The reaction O-H* + In(acac)3 → O-In(acac)2* + Hacac (first ligand exchange) on low-cristobalite SiO2(101) carrying 4.9 single (Q³) SiOH groups per 100 Å² (1.63 nm² cell) was studied in HSE06-D3(BJ)//r2SCAN+rVV10, where its E_LUMO − E_vac of the slab after reaction, with any gaseous byproduct removed equals -2.19 eV.
The etch step (*Ge)2(*GeH)Ge(OH) + HF(g) + H2O(g) → (*Ge)(*GeH)GeF(OH) + *GeH + H2O(g) (HF breaking the Ge-Ge back bond, with H2O as the proton's relay) on OH/H-terminated Ge(100)-(2×1) (one of each per dimer, all OH on one side of the row) (at the Ge that starts bonded to O at 1.80, Ge at 2.44, Ge at 2.45 and Ge at 2.52 Å, whose 2.44 Å bond breaks, 1.28 nm² cell) was studied in HSE06-D3(BJ)//r2SCAN+rVV10 (remark: its k-points omit Γ, so the gap may be too wide), where its E_LUMO of the reacted slab (E_vac = 0, any gas product removed) equals -3.88 eV.
Within r2SCAN+rVV10, the etch step (*Si)2(*SiI)SiI + HF(g) → (*Si)2(*SiI)SiF + HI(g) (HF replacing I) on I/Si(100)-(2×1) with I-Si-Si-I dimers (1.18 nm² cell) (remark: includes the strain of a crowded layer; its k-points omit Γ, so the gap may be too wide) is found to have an E_LUMO of the reacted slab (E_vac = 0, any gas product removed) of -4.20 eV.
The reaction PH3(g) + CH3* → PH2* + CH4(g) (exchange with a surface group; the molecule's H atom bonds to the surface group's C atom, and the rest of the molecule stays on the surface) at a surface Ga atom on otherwise clean GaP(110) (a neighbouring P bears H, 1.25 nm² cell) was studied in HSE06-D3(BJ)//r2SCAN+rVV10 (remark: its k-points omit Γ, so the gap may be too wide), where its E_LUMO − E_vac of the slab after reaction, with any gaseous byproduct removed equals -3.63 eV.
The etch step (*GeH)(*Si)2Si(OH) + H2O(g) + H2O(g) → (*GeH)(*Si)Si(OH)2 + *SiH + H2O(g) (H2O breaking the Si-Si back bond, with a second H2O as the proton's relay) on (100) surface of Si0.5Ge0.5 in the 2×1 reconstruction with one H at each end of every dimer (at the Si that starts bonded to O at 1.66, Si at 2.35, Si at 2.36 and Ge at 2.47 Å, whose 2.36 Å bond breaks, 1.22 nm² cell) was studied in HSE06-D3(BJ)//r2SCAN+rVV10 (remark: its k-points omit Γ, so the gap may be too wide; one random arrangement of the alloy), where its E_LUMO of the reacted slab (E_vac = 0, any gas product removed) equals -3.05 eV.
The reaction N-H* + Zr(OMe)4 → N-Zr(OMe)3* + MeOH (first ligand exchange) on β-Si3N4(0001) terminated with 6.0 NH2 and 6.0 NH groups per nm² (1.50 nm² cell) was studied in HSE06-D3(BJ)//r2SCAN+rVV10, where its E_LUMO − E_vac of the slab after reaction, with any gaseous byproduct removed equals -0.78 eV.